At the AM05 level, Ag4Ge2S4TeSe (space group Cm) (-2% biaxial strain in the (001) plane) shows an electron effective mass of 0.11 m_e.

At the GGA-PBEsol level, monoclinic barium copper cadmium sulfide (Ba2Cu2Cd2S5) (space group C2/m) shows an electron effective mass of 0.24 m_e.

At the r²SCAN level, tetragonal ZnCu2Ba2O2S2 (space group I4/mmm) shows an electron effective mass of 0.22 m_e.

According to rSCAN, orthorhombic thallium niobium fluoride (TlNbF8) (space group Amm2) has an electron effective mass of 0.50 m_e.

According to revTPSS, monoclinic AlB2N3 (space group C2/m) (at 1.5 GPa) has an electron effective mass of 0.61 m_e.

At the HSE level, tetragonal sodium gallium hydride (Na2GaH5) (space group P4/mmm) (on the lattice of Na2AlH5) shows an electron effective mass of 0.38 m_e.

According to r2SCAN+D3(BJ), PAt3 (space group R-3) (+0.75% biaxial strain in the (0001) plane) has an electron effective mass of 0.51 m_e.

According to GGA-PBEsol, ScAuS2 (space group R-3m) (remark: doubtful) has an electron effective mass of 0.64 m_e.

At the HSE level, RbKZnTe (space group F-43m) (on the lattice of RbKHgTe) shows an electron effective mass of 0.38 m_e.

At the r²SCAN level, Sc2NbVO8 (space group I-4m2) shows an electron effective mass of 1.31 m_e.

At the r2SCAN+D4 level, C6H8B2O4 (space group P-1) (-1.2% biaxial strain in the (010) plane) shows an electron effective mass of 1.85 m_e.

According to r2SCAN+SOC, rhombohedral Lu8O8H7F (space group R3m) (at 15 GPa) has an electron effective mass of 0.85 m_e.

At the MVS level, monoclinic TiK2Br4I2 (space group C2/m) (remark: doubtful) shows an electron effective mass of 2.45 m_e.

According to r²SCAN, Sc2GeTe (space group I-42d) (remark: doubtful) has an electron effective mass of 1.54 m_e.

At the GGA-PBEsol level, trigonal ordered SnMgS0.5Se1.5 (space group P3m1) shows an electron effective mass of 0.43 m_e.

According to HSE, monoclinic Bi3Cu3Te5Se (space group Cm) has an electron effective mass of 0.11 m_e.

At the GGA-PBEsol level, tetragonal BeMgSi2As4 (space group I-4) shows an electron effective mass of 0.43 m_e.

At the GGA-PBEsol level, hexagonal AlLaSiO (space group P6_3mc) shows an electron effective mass of 0.28 m_e.

According to GGA-PBEsol, rhombohedral B5AlN4P2 (space group R3) (+1% biaxial strain in the (0001) plane) has an electron effective mass of 0.48 m_e.

At the DFT-LDA level, monoclinic HgCd2BeMg2S6 (space group Pm) shows an electron effective mass of 0.18 m_e.

According to r2SCAN+D3(BJ), monoclinic MoW2S4Te2 (space group Cm) (+1% uniaxial strain along [010]) has an electron effective mass of 0.68 m_e.

At the HSE level, rhombohedral indium aluminum nitride (In4Al3N7) (space group R3m) shows an electron effective mass of 0.20 m_e.

According to DFT-LDA, fcc Ar (space group Fm-3m) (at 8 GPa) has an electron effective mass of 0.43 m_e. In experiments on Ar (solid, Fm-3m) at ambient pressure, the electron mass is 0.5 m_e (from Wannier series of Xe impurity, impurity exciton spectra).

According to DFT-LDA, rhombohedral yttrium gallium oxide (YGaO3) (space group R3c) has an electron effective mass of 0.46 m_e.

At the DFT-LDA level, rhombohedral AgCN (space group R3m) (+0.5% biaxial strain in the (11-20) plane) (remark: doubtful: it relaxed to a cell whose proportions differ from the given one's by over 8%) shows an electron effective mass of 0.49 m_e.

According to GGA-PBEsol, trigonal Zn2MgSeTe2 (space group P3m1) has an electron effective mass of 0.10 m_e.

At the GGA-PBEsol level, Nb2Co2GaBi (space group I-42d) (remark: doubtful) shows an electron effective mass of 0.27 m_e.

According to TASK, RbLiCuP (space group P21/m) has an electron effective mass of 0.38 m_e.

According to HSE, hexagonal InB2N3 (space group P6_3/m) has an electron effective mass of 0.31 m_e.

At the PBEsol+D3 level, monoclinic ordered Mg0.5Cd0.25Zn0.25O (space group Pm) shows an electron effective mass of 0.24 m_e.

According to SCAN, tetragonal barium gallium oxide (Ba3Ga2O6) (space group I4/mmm) (at 10 GPa) has an electron effective mass of 0.43 m_e.

At the r²SCAN level, tetragonal magnesium silver zirconium selenide (MgAg2ZrSe4) (space group I-4) shows an electron effective mass of 0.87 m_e.